DFT results

| formula | symmetry | system | method | result |
|---|---|---|---|---|
| trigonal CsMgScBr6 | #149 | - | r²SCAN+rVV10 | E_f -1.89 eV atom⁻¹ |
| rhombohedral Pd3AuBi6Sb2 | #148 | 121Sb Mössbauer spectroscopy | r²SCAN+rVV10 | chemical isomer shift of antimony with respect to InSb -1.27 mm/s; quadrupole coupling eQV_zz at the Sb site -3.30 mm/s; electric field gradient Vzz at Sb 7.53 ×10²¹ V/m²; electric field gradient asymmetry η at the antimony nucleus 0.00 |
| tetragonal Cu4Si | #87 | - | r2SCAN meta-GGA | nearest-neighbour bond length d(Cu–Si) 2.48 Å |
| monoclinic CsKNi(CN)4 | #15 | - | r²SCAN shifted to the HSE06 gap | principal refractive index at 589 nm (11° from a) 1.50; index of refraction for b-polarized light (589 nm) 1.73; principal index of refraction at λ = 589 nm with vibration direction 23° from c 1.75 |
| monoclinic Rh2RuIrSe8 | #10 | - | r2SCAN meta-GGA | N(EF) with SOC 0.70 per eV per atom |
| monoclinic RaBiBS4 | #12 | - | r²SCAN+rVV10 | mean atomic volume 25.8 Å^3/atom |
| monoclinic C6H12CuN2O4 | #14 | - | r²SCAN+rVV10 | hole effective mass mh* at 2° from [100] 9.6 m₀; mh* (∥ b) 13 m₀; effective mass of holes at 2° to the ab-plane normal 46 m₀ |
| rhombohedral Li3Ni3IO8 | #166 | - | r²SCAN+U | hole effective mass in the ab plane 5.0 m₀ |
| orthorhombic Ca4AuN2 | #63 | - | r2SCAN meta-GGA | reflectance (λ = 450 nm) 37 %; reflectance (λ = 550 nm) 31 %; reflectance (λ = 633 nm) 29 %; reflectance (λ = 650 nm) 30 % |
| tetragonal Zr5Al2Sn | #140 | - | r2SCAN meta-GGA | ωp 2.41 eV; square root of the mean-square Fermi velocity 2.61 ×10⁵ m/s; electrical resistivity times electron MFP 23.5 ×10⁻¹⁶ Ω m²; minimum unscreened plasma frequency 2.29 eV; largest intraband plasma frequency 2.46 eV; product of resistivity and electron mean free path along the most favourable axis 22.5 ×10⁻¹⁶ Ω m² |
| monoclinic Cs3Fe2I8 | #12 | - | r²SCAN+U+rVV10 | E_f -1.01 eV atom⁻¹ |
| monoclinic Rb3TbAc2Se6 | #12 | - | r²SCAN+rVV10 shifted to the HSE06 gap | long-wavelength index of refraction 2.19; high-frequency dielectric constant 4.79; RI at 589 nm 2.31; double refraction at long wavelengths 0.099; optical anisotropy Δn (589 nm) 0.130; νd 12 |
| orthorhombic HfZrCoCu | #38 | - | r2SCAN meta-GGA | E_f -0.21 eV atom⁻¹ |
| YbCo4O8 | C2/m | - | r²SCAN+U | E_f -1.55 eV atom⁻¹ |
| monoclinic C4H4CoN2O6V2 | #15 | - | r²SCAN+rVV10 | largest sphere-integrated spin magnetic moment 2.49 μ_B; avg. spin splitting (VBM − 1 eV to VBM) 0.018 eV; average spin splitting within 1 eV above the conduction band minimum 0.029 eV; altermagnetic stabilisation energy, min E_other − min EAM 0.6 meV per magnetic atom |
| BaCoP | Cmce | - | r2SCAN meta-GGA | incompressibility 67 GPa |
| tetragonal Y2Co3AlGe4 | #115 | - | r2SCAN meta-GGA | ωp 3.93 eV; square root of the mean-square Fermi velocity 4.56 ×10⁵ m/s; electrical resistivity times electron MFP 15.4 ×10⁻¹⁶ Ω m²; minimum unscreened plasma frequency 1.82 eV; largest intraband plasma frequency 4.64 eV; product of resistivity and electron mean free path along the most favourable axis 11.1 ×10⁻¹⁶ Ω m² |
| hexagonal ScPtSn | #189 | - | r2SCAN meta-GGA | ρλ along the worst axis 198 ×10⁻¹⁶ Ω m² |
| cubic ScNiPdGa | #216 | - | r2SCAN meta-GGA | CIELAB lightness L* 72; a* value 4; CIELAB b* (+ yellow, − blue) 4; C* 6 |
| monoclinic Ba4Ga(CN2)N3 | #14 | - | r2SCAN meta-GGA | mean atomic volume 19.7 Å^3/atom |
| triclinic YFeSn2 | #2 | 119Sn Mössbauer spectroscopy | r2SCAN meta-GGA | mean IS (vs. CaSnO3 or SnO2) 1.88 mm/s |
| rhombohedral Rb2Li2PuO6 | #166 | - | r2SCAN meta-GGA | Bader partial charge averaged over Rb sites 0.87 e; Bader partial charge averaged over Li sites 0.90 e; Bader partial charge averaged over Pu sites 2.82 e; Bader partial charge averaged over O sites -1.06 e |
| tetragonal La12ScAl3 | #123 | - | r2SCAN meta-GGA | CIELAB lightness L* 87; a* value -1; CIELAB b* (+ yellow, − blue) 1; C* 1 |
| cubic HfPdPtIn | #216 | - | r2SCAN meta-GGA | position of the reflectivity dip 540 nm; reflectance R(λ_dip) 31 % |
| MgScSe2 | R-3m | - | r2SCAN meta-GGA | position of the reflectivity dip 630 nm; reflectance R(λ_dip) 10 % |
| Ca2MgPd3 | R-3m | - | r2SCAN meta-GGA | optical dielectric constant (real part, 633 nm) -9.2; imaginary part of the dielectric function at 633 nm 11 |
| hexagonal LaFe6Sn6 | #191 | - | r2SCAN meta-GGA | incompressibility 94 GPa |
| monoclinic C5H11MnNO6 | #9 | - | r²SCAN+U+rVV10 | electric field gradient Vzz at N 2.76 ×10²¹ V/m²; electric field gradient asymmetry η at the nitrogen nucleus 0.99; abs(CQ) for N 1.36 MHz; maximum nitrogen nuclear quadrupole resonance (NQR) frequency 1.36 MHz; electric field gradient Vzz at Mn 0.64 ×10²¹ V/m²; electric field gradient asymmetry η at the manganese nucleus 0.99 |
| tetragonal Ba2AgAl3Sn4 | #115 | - | r2SCAN meta-GGA | ωp 4.32 eV; square root of the mean-square Fermi velocity 7.91 ×10⁵ m/s; electrical resistivity times electron MFP 25.0 ×10⁻¹⁶ Ω m²; minimum unscreened plasma frequency 1.43 eV; largest intraband plasma frequency 5.19 eV; product of resistivity and electron mean free path along the most favourable axis 18.0 ×10⁻¹⁶ Ω m² |
| monoclinic Rb3Tl2I5 | #12 | - | r²SCAN+rVV10 | average volume of rubidium atoms by Bader partitioning 30.3 Å3; average volume of thallium atoms by Bader partitioning 34.9 Å3; average volume of iodine atoms by Bader partitioning 58.8 Å3 |
| monoclinic Sr2Ru2Ge2N | #12 | - | r2SCAN meta-GGA | electric field gradient Vzz at Sr 2.08 ×10²¹ V/m²; electric field gradient asymmetry η at the strontium nucleus 0.86; abs(CQ) for Sr 15.4 MHz; maximum strontium nuclear quadrupole resonance (NQR) frequency 2.40 MHz; electric field gradient Vzz at Ru 1.55 ×10²¹ V/m²; electric field gradient asymmetry η at the ruthenium nucleus 0.50 |
| tetragonal CaTa2Ru3 | #123 | - | r2SCAN meta-GGA | CIELAB lightness L* 77; a* value -2; CIELAB b* (+ yellow, − blue) 1; C* 2 |